Simulation summary

Within MACE-MPA-0 (machine-learned potential), a neutral Mn vacancy in a sheet of TiMn2S6 (supercell size: 27 atoms, reference: pure elements) is found to have an E_f of 3.85 eV.